First-principles data

(-111)-oriented monoclinic HfO2 after surface hydroxylation (2.3 × 10¹⁴ terminal and 2.3 × 10¹⁴ bridging OH groups/cm²), surface Hf atom (bonded to 5 O, and to Cl of the adsorbate; 1.6 Å below the adsorbate-free surface's top heavy atom) beside intact adsorbed WCl6, coverage = 0.76/nm2; HSE06 ΔSCF on r2SCAN+rVV10 geometries (remark: its lab check passed, but had no case like this; at best metastable, as a reacted form is lower; a bond of the surface opens; less sure for a transition metal in a compound); core-level Hf 4f7/2 binding-energy shift (relative to the substrate's own line): 0.20 eV